Relaxed structures from a DFT study of As on Ga's site at the P core of the Lomer edge dislocation in GaP (F-43m)

They can include metastable forms and reference structures, such as a clean host or a free molecule. Learned potentials proposed many of the starting structures, and made any amorphous part.

The defect in the dipole's cell (AsGa279P280, charge -1, net moment 1 μB), relaxed in r2SCAN:
560
Lattice="19.1433 -19.3605 -1.9294 19.1434 19.3605 1.9258 0 0 15.4207" pbc="T T T"
Ga 19.14 -17.3 -0.002
P 17.328 -15.871 -0.002
P 21.163 -15.924 -0.002
Ga 19.643 -11.776 -0.001
Ga 23.483 -11.812 -0.002
Ga 15.892 -11.673 -0.001
Ga 12.123 -11.517 -0.001
P 25.484 -10.469 -0.002
P 21.583 -10.396 -0.002
P 10.182 -10.267 -0.001
P 14.057 -10.269 -0.001
P 17.807 -10.34 -0.001
Ga 8.295 -6.408 0
Ga 12.118 -6.415 -0.001
Ga 15.876 -6.306 0
Ga 19.603 -6.218 0
Ga 23.46 -6.215 -0.003
Ga 27.387 -6.143 -0.006
Ga 31.318 -6.141 -0.004
P 10.209 -5.156 0
P 6.459 -5.017 0
P 13.957 -5.024 0
P 17.667 -4.838 0.001
P 21.483 -4.828 0.001
P 25.37 -4.789 -0.005
P 33.338 -4.772 -0.003
P 29.361 -4.683 -0.007
Ga 9.005 -1.183 0
Ga 11.43 -1.185 -0.001
Ga 5.322 -0.787 0
Ga 15.121 -0.785 0
Ga 1.46 -0.711 0.001
Ga 19.019 -0.682 0.012
Ga 35.856 -0.668 -0.002
Ga 22.964 -0.644 0.004
Ga 31.897 -0.58 -0.001
P 18.775 -18.648 1.926
Ga 21.38 -14.557 1.925
Ga 17.56 -14.511 1.925
P 23.393 -13.209 1.925
P 19.524 -13.145 1.925
P 15.811 -13 1.925
Ga 10.195 -8.971 1.924
Ga 14.059 -8.971 1.925
Ga 17.819 -8.997 1.926
Ga 21.596 -9.003 1.925
Ga 25.482 -9.035 1.925
P 8.268 -7.699 1.927
P 12.132 -7.709 1.926
P 15.941 -7.628 1.926
P 19.689 -7.593 1.926
P 23.531 -7.622 1.925
P 27.418 -7.58 1.925
Ga 10.214 -3.876 1.927
Ga 6.581 -3.708 1.927
Ga 13.849 -3.711 1.927
Ga 17.492 -3.471 1.926
Ga 21.328 -3.438 1.925
Ga 25.264 -3.383 1.925
Ga 33.465 -3.373 1.925
Ga 29.336 -3.247 1.925
P 8.458 -2.422 1.927
P 11.972 -2.426 1.927
P 4.918 -2.124 1.928
P 15.514 -2.129 1.926
P 19.32 -2.059 1.926
P 23.199 -2.035 1.925
P 27.204 -1.967 1.925
P 35.547 -2.033 1.925
P 31.537 -1.938 1.925
Ga 7.854 1.832 1.927
Ga 12.563 1.829 1.927
Ga 3.871 2.013 1.928
Ga 16.534 2.023 1.927
Ga 20.401 2.137 1.927
Ga 34.477 2.121 1.924
As 23.75 2.222 1.922
Ga 27.542 2.432 1.924
Ga 30.917 2.59 1.925
P 10.203 2.978 1.927
P 5.978 3.326 1.927
P 14.423 3.333 1.927
P 18.357 3.471 1.928
P 25.564 3.659 1.926
P 21.987 3.823 1.929
P 32.879 3.768 1.924
P 29.18 4.054 1.925
Ga 8.261 7.406 1.927
Ga 12.139 7.408 1.927
Ga 16.054 7.56 1.927
Ga 19.873 7.625 1.926
Ga 23.63 7.702 1.926
Ga 27.384 7.837 1.925
P 10.201 8.87 1.927
P 14.056 8.901 1.927
P 17.94 8.998 1.927
P 21.723 9.041 1.926
P 25.467 9.107 1.926
Ga 19.959 13.147 1.927
Ga 23.684 13.058 1.926
Ga 16.098 13.158 1.927
P 18.082 14.538 1.926
P 21.897 14.527 1.926
Ga 12.12 -11.524 3.844
P 10.182 -10.271 3.846
P 14.055 -10.273 3.849
Ga 19.018 -0.683 3.841
Ga 22.961 -0.644 3.846
Ga 31.897 -0.579 3.849
P 16.927 0.672 3.849
P 20.851 0.749 3.829
P 30.451 1.289 3.849
Ga 25.581 5.045 3.843
Ga 33.012 5.088 3.85
Ga 29.297 5.333 3.834
P 27.357 6.533 3.838
P 31.236 6.547 3.842
Ga 19.156 -17.302 3.853
P 17.351 -15.871 3.853
P 21.173 -15.923 3.853
Ga 19.644 -11.776 3.852
Ga 23.484 -11.813 3.852
Ga 15.893 -11.674 3.852
P 25.485 -10.469 3.852
P 21.583 -10.396 3.852
P 17.808 -10.341 3.852
Ga 8.295 -6.409 3.854
Ga 12.119 -6.415 3.852
Ga 15.877 -6.307 3.852
Ga 19.603 -6.218 3.851
Ga 23.46 -6.215 3.853
Ga 27.387 -6.143 3.856
Ga 31.318 -6.141 3.855
P 10.209 -5.157 3.854
P 6.461 -5.017 3.855
P 13.957 -5.025 3.853
P 17.667 -4.838 3.851
P 21.483 -4.828 3.85
P 25.37 -4.789 3.855
P 33.338 -4.772 3.854
P 29.361 -4.683 3.857
Ga 9.005 -1.183 3.854
Ga 11.43 -1.185 3.854
Ga 5.323 -0.786 3.855
Ga 15.121 -0.786 3.853
Ga 1.46 -0.71 3.854
Ga 26.812 -0.689 3.922
Ga 35.856 -0.667 3.85
P 7.426 0.515 3.855
P 13.007 0.513 3.853
P 3.513 0.666 3.855
P 24.843 0.734 3.859
P 34.027 0.782 3.852
P 28.219 1.222 3.87
Ga 10.202 4.444 3.855
Ga 6.141 4.709 3.855
Ga 14.257 4.714 3.856
Ga 18.142 4.826 3.862
Ga 21.88 4.979 3.934
P 8.239 5.96 3.855
P 12.159 5.963 3.855
P 16.134 6.169 3.858
P 19.937 6.308 3.892
P 23.696 6.399 3.87
Ga 10.204 10.315 3.855
Ga 14.067 10.331 3.856
Ga 17.945 10.38 3.858
Ga 21.726 10.375 3.857
Ga 25.483 10.4 3.853
P 23.605 11.745 3.854
P 12.138 11.784 3.855
P 16.014 11.757 3.856
P 19.859 11.781 3.856
Ga 18.265 15.913 3.854
Ga 22.09 15.883 3.854
P 20.268 17.299 3.854
Ga 24.214 2.061 5.741
P 18.779 -18.647 5.781
Ga 21.386 -14.556 5.78
Ga 17.57 -14.511 5.78
P 23.398 -13.209 5.78
P 19.531 -13.144 5.78
P 15.823 -12.998 5.781
Ga 10.196 -8.974 5.775
Ga 14.059 -8.975 5.777
Ga 17.819 -8.998 5.779
Ga 21.594 -9.005 5.78
Ga 25.481 -9.038 5.781
P 8.273 -7.697 5.783
P 12.132 -7.711 5.778
P 15.94 -7.629 5.778
P 19.688 -7.593 5.778
P 23.529 -7.625 5.779
P 27.417 -7.585 5.781
Ga 10.214 -3.877 5.781
Ga 6.581 -3.708 5.782
Ga 13.846 -3.715 5.781
Ga 17.489 -3.471 5.774
Ga 21.316 -3.446 5.776
Ga 25.249 -3.398 5.792
Ga 33.468 -3.37 5.779
Ga 29.364 -3.274 5.806
P 8.458 -2.423 5.781
P 11.971 -2.426 5.782
P 4.919 -2.123 5.782
P 15.51 -2.13 5.78
P 19.314 -2.053 5.77
P 23.182 -2.039 5.775
P 27.22 -2.011 5.827
P 35.549 -2.03 5.779
P 31.54 -1.936 5.78
Ga 7.858 1.832 5.782
Ga 12.57 1.829 5.781
Ga 3.878 2.013 5.783
Ga 16.549 2.014 5.777
Ga 20.418 2.067 5.767
Ga 34.511 2.115 5.778
Ga 27.684 2.547 5.764
Ga 30.984 2.567 5.773
P 10.208 2.978 5.782
P 5.983 3.326 5.782
P 14.435 3.329 5.781
P 18.389 3.446 5.778
P 22.218 3.499 5.766
P 25.747 3.759 5.786
P 32.927 3.767 5.779
P 29.328 4.106 5.775
Ga 8.262 7.406 5.782
Ga 12.141 7.408 5.783
Ga 16.056 7.56 5.787
Ga 19.862 7.641 5.817
Ga 23.643 7.714 5.795
Ga 27.383 7.83 5.766
P 10.202 8.869 5.782
P 14.057 8.901 5.784
P 17.933 9.008 5.799
P 21.726 9.043 5.79
P 25.476 9.115 5.785
Ga 19.96 13.148 5.783
Ga 23.686 13.059 5.782
Ga 16.099 13.159 5.784
P 18.083 14.539 5.782
P 21.898 14.527 5.782
Ga 19.159 -17.302 7.709
P 17.353 -15.87 7.709
P 21.175 -15.923 7.708
Ga 19.646 -11.776 7.708
Ga 23.485 -11.814 7.708
Ga 15.898 -11.672 7.709
Ga 12.134 -11.514 7.71
P 25.487 -10.473 7.707
P 21.585 -10.397 7.707
P 10.198 -10.257 7.71
P 14.066 -10.264 7.709
P 17.812 -10.338 7.709
Ga 8.299 -6.407 7.71
Ga 12.117 -6.421 7.709
Ga 15.874 -6.309 7.707
Ga 19.598 -6.222 7.706
Ga 23.451 -6.224 7.71
Ga 27.384 -6.154 7.713
Ga 31.327 -6.154 7.717
P 10.212 -5.155 7.71
P 6.463 -5.015 7.71
P 13.954 -5.028 7.708
P 17.663 -4.838 7.704
P 21.477 -4.833 7.705
P 25.362 -4.801 7.715
P 33.335 -4.769 7.708
P 29.367 -4.705 7.723
Ga 9.002 -1.185 7.71
Ga 11.425 -1.187 7.71
Ga 5.324 -0.786 7.71
Ga 15.106 -0.79 7.708
Ga 1.462 -0.711 7.71
Ga 18.97 -0.712 7.705
Ga 22.855 -0.683 7.705
Ga 35.86 -0.669 7.707
Ga 26.796 -0.606 7.707
Ga 31.904 -0.583 7.706
P 7.426 0.515 7.71
P 13 0.513 7.709
P 3.515 0.666 7.711
P 16.911 0.666 7.707
P 20.793 0.716 7.702
P 24.673 0.774 7.71
P 34.033 0.783 7.707
P 28.22 1.283 7.707
P 30.46 1.29 7.706
Ga 10.208 4.443 7.709
Ga 6.145 4.709 7.71
Ga 14.271 4.71 7.709
Ga 18.171 4.808 7.708
Ga 21.981 4.846 7.7
Ga 25.647 5.085 7.707
Ga 33.028 5.088 7.706
Ga 29.333 5.354 7.703
P 8.244 5.959 7.709
P 12.169 5.96 7.709
P 16.157 6.157 7.709
P 20.017 6.23 7.71
P 23.717 6.373 7.71
P 27.405 6.567 7.707
P 31.266 6.564 7.705
Ga 10.206 10.312 7.711
Ga 14.07 10.33 7.712
Ga 17.944 10.385 7.723
Ga 21.731 10.38 7.714
Ga 25.49 10.403 7.713
P 23.61 11.747 7.711
P 12.14 11.781 7.712
P 16.013 11.76 7.716
P 19.862 11.783 7.713
Ga 18.266 15.915 7.709
Ga 22.091 15.886 7.708
P 20.269 17.301 7.708
P 18.779 -18.647 9.637
Ga 21.386 -14.556 9.636
Ga 17.57 -14.51 9.637
P 23.397 -13.21 9.636
P 19.531 -13.144 9.636
P 15.823 -12.997 9.637
Ga 10.196 -8.974 9.644
Ga 14.06 -8.973 9.641
Ga 17.818 -8.997 9.637
Ga 21.591 -9.008 9.636
Ga 25.48 -9.043 9.636
P 8.274 -7.697 9.637
P 12.132 -7.71 9.641
P 15.941 -7.626 9.639
P 19.687 -7.593 9.637
P 23.526 -7.632 9.636
P 27.417 -7.594 9.635
Ga 10.212 -3.878 9.638
Ga 6.58 -3.708 9.638
Ga 13.842 -3.716 9.636
Ga 17.477 -3.481 9.636
Ga 21.297 -3.46 9.636
Ga 25.232 -3.393 9.635
Ga 33.467 -3.374 9.636
Ga 29.35 -3.255 9.635
P 8.456 -2.423 9.638
P 11.969 -2.427 9.638
P 4.918 -2.124 9.638
P 15.504 -2.131 9.636
P 19.298 -2.065 9.636
P 23.157 -2.046 9.636
P 27.163 -1.954 9.635
P 35.548 -2.031 9.635
P 31.539 -1.935 9.636
Ga 7.859 1.832 9.638
Ga 12.568 1.829 9.637
Ga 3.879 2.012 9.638
Ga 16.545 2.011 9.636
Ga 20.407 2.055 9.637
Ga 24.179 2.099 9.636
Ga 34.514 2.116 9.635
Ga 27.688 2.562 9.636
Ga 30.988 2.568 9.635
P 10.209 2.978 9.637
P 5.984 3.326 9.637
P 14.435 3.327 9.637
P 18.387 3.441 9.637
P 22.202 3.496 9.637
P 25.749 3.766 9.636
P 32.931 3.768 9.635
P 29.336 4.113 9.635
Ga 8.265 7.403 9.637
Ga 12.148 7.404 9.637
Ga 16.07 7.552 9.636
Ga 19.903 7.592 9.637
Ga 23.645 7.695 9.636
Ga 27.403 7.85 9.636
P 10.207 8.864 9.636
P 14.069 8.892 9.635
P 17.963 8.979 9.637
P 21.735 9.034 9.636
P 25.477 9.105 9.636
Ga 23.688 13.063 9.636
Ga 16.096 13.166 9.637
Ga 19.962 13.153 9.637
P 18.083 14.542 9.637
P 21.9 14.53 9.636
P 29.368 -4.706 11.547
Ga 19.157 -17.302 11.565
P 17.351 -15.871 11.564
P 21.173 -15.923 11.564
Ga 19.642 -11.777 11.565
Ga 23.482 -11.814 11.564
Ga 15.893 -11.673 11.566
Ga 12.121 -11.523 11.575
P 25.484 -10.473 11.564
P 21.582 -10.397 11.565
P 10.182 -10.271 11.573
P 14.056 -10.271 11.569
P 17.807 -10.34 11.565
Ga 8.295 -6.409 11.566
Ga 12.118 -6.415 11.567
Ga 15.876 -6.306 11.567
Ga 19.598 -6.221 11.566
Ga 23.452 -6.224 11.561
Ga 27.384 -6.154 11.558
Ga 31.328 -6.155 11.553
P 10.209 -5.157 11.566
P 6.46 -5.016 11.566
P 13.956 -5.024 11.566
P 17.665 -4.836 11.569
P 21.478 -4.832 11.567
P 25.363 -4.802 11.556
P 33.339 -4.774 11.562
Ga 9.002 -1.185 11.566
Ga 11.425 -1.187 11.565
Ga 5.323 -0.787 11.566
Ga 15.106 -0.79 11.565
Ga 1.462 -0.711 11.566
Ga 18.97 -0.712 11.568
Ga 22.855 -0.683 11.567
Ga 35.86 -0.669 11.563
Ga 26.797 -0.607 11.564
Ga 31.904 -0.583 11.564
P 7.426 0.515 11.565
P 13 0.513 11.565
P 3.515 0.666 11.566
P 16.911 0.666 11.566
P 20.793 0.716 11.571
P 24.673 0.773 11.562
P 34.033 0.783 11.562
P 28.22 1.283 11.564
P 30.46 1.29 11.565
Ga 10.208 4.443 11.565
Ga 6.145 4.709 11.565
Ga 14.271 4.71 11.565
Ga 18.171 4.808 11.566
Ga 21.981 4.846 11.575
Ga 25.647 5.085 11.565
Ga 33.028 5.089 11.564
Ga 29.333 5.354 11.568
P 8.244 5.958 11.565
P 12.169 5.959 11.565
P 16.157 6.157 11.564
P 20.017 6.23 11.564
P 23.718 6.373 11.563
P 27.405 6.567 11.565
P 31.266 6.564 11.565
Ga 10.208 10.305 11.564
Ga 14.076 10.32 11.562
Ga 17.945 10.385 11.552
Ga 21.731 10.38 11.559
Ga 25.49 10.403 11.56
P 23.611 11.747 11.562
P 12.149 11.765 11.564
P 16.015 11.759 11.558
P 19.862 11.783 11.561
Ga 18.266 15.914 11.565
Ga 22.091 15.885 11.565
P 20.269 17.3 11.564
P 27.222 -2.013 13.443
P 18.776 -18.648 13.492
Ga 21.38 -14.557 13.492
Ga 17.56 -14.511 13.493
P 23.393 -13.21 13.492
P 19.524 -13.145 13.492
P 15.811 -12.999 13.493
Ga 10.195 -8.97 13.495
Ga 14.059 -8.971 13.494
Ga 17.818 -8.997 13.493
Ga 21.593 -9.005 13.492
Ga 25.481 -9.038 13.49
P 8.268 -7.699 13.494
P 12.131 -7.709 13.494
P 15.941 -7.627 13.494
P 19.688 -7.593 13.494
P 23.529 -7.625 13.492
P 27.417 -7.585 13.49
Ga 10.213 -3.877 13.493
Ga 6.58 -3.708 13.494
Ga 13.847 -3.712 13.494
Ga 17.49 -3.47 13.499
Ga 21.317 -3.446 13.496
Ga 25.25 -3.399 13.478
Ga 33.47 -3.374 13.49
Ga 29.366 -3.276 13.463
P 8.457 -2.423 13.494
P 11.97 -2.426 13.493
P 4.918 -2.124 13.494
P 15.511 -2.128 13.494
P 19.315 -2.052 13.503
P 23.183 -2.039 13.496
P 35.549 -2.032 13.491
P 31.542 -1.938 13.489
Ga 7.858 1.832 13.493
Ga 12.57 1.829 13.494
Ga 3.878 2.013 13.494
Ga 16.549 2.014 13.496
Ga 20.418 2.067 13.506
Ga 24.215 2.059 13.531
Ga 34.511 2.116 13.492
Ga 27.685 2.547 13.508
Ga 30.985 2.567 13.497
P 10.208 2.978 13.493
P 5.983 3.326 13.493
P 14.436 3.329 13.494
P 18.389 3.446 13.496
P 22.219 3.498 13.509
P 25.747 3.759 13.487
P 32.928 3.767 13.491
P 29.328 4.106 13.495
Ga 8.262 7.403 13.493
Ga 12.142 7.405 13.492
Ga 16.058 7.558 13.488
Ga 19.863 7.641 13.457
Ga 23.644 7.713 13.479
Ga 27.383 7.83 13.506
P 10.203 8.865 13.493
P 14.061 8.896 13.492
P 17.934 9.008 13.476
P 21.726 9.043 13.483
P 25.476 9.114 13.487
Ga 19.961 13.148 13.49
Ga 23.686 13.059 13.491
Ga 16.101 13.157 13.49
P 18.083 14.539 13.491
P 21.898 14.528 13.491
Ga 26.813 -0.691 15.346
Ga 21.88 4.977 15.343
P 7.426 0.515 15.421
P 13.006 0.514 15.421
P 3.513 0.666 15.421
P 16.928 0.673 15.425
P 24.847 0.732 15.413
P 20.852 0.75 15.445
P 34.028 0.782 15.417
P 28.221 1.22 15.4
P 30.452 1.289 15.421
Ga 10.202 4.444 15.421
Ga 6.141 4.709 15.421
Ga 14.257 4.714 15.419
Ga 18.143 4.825 15.413
Ga 25.581 5.045 15.429
Ga 33.012 5.088 15.42
Ga 29.298 5.334 15.437
P 8.239 5.959 15.421
P 12.159 5.962 15.42
P 16.135 6.167 15.418
P 19.937 6.308 15.382
P 23.696 6.398 15.404
P 27.357 6.533 15.433
P 31.236 6.548 15.428
Ga 10.205 10.312 15.419
Ga 14.069 10.329 15.419
Ga 17.946 10.379 15.416
Ga 21.726 10.375 15.415
Ga 25.483 10.4 15.42
P 23.606 11.745 15.418
P 12.14 11.781 15.418
P 16.014 11.756 15.418
P 19.86 11.781 15.418
Ga 18.266 15.913 15.42
Ga 22.091 15.884 15.42
P 20.269 17.299 15.42
